Calculated properties

When the (010) surface of Ba2HfOS3 in Immm (7.5 Å film) is calculated with HSEsol, the calculated lowest direct bandgap is 1.971 eV. We ran HSE06+D3(BJ) on trigonal HfSTe in P3m1, No. 156 and found that its calculated lowest direct bandgap is 1.136 eV. We ran HSE06+D3 on a sheet of PdP2S6 in C2 (3 layers) and found that its calculated lowest direct bandgap is 1.670 eV and its hole effective mass m$_{h}$* harmonically averaged over directions is 0.578 m_e. When the (100) surface of tetragonal TaVO$_{5}$ in P4/n, No. 85 (thickness t = 10.2 Å) is calculated with DFT-HSE06 (remark: doubtful: the cell's symmetry or starting geometry may have kept it from a lower structure), the calculated lowest direct bandgap is 3.123 eV.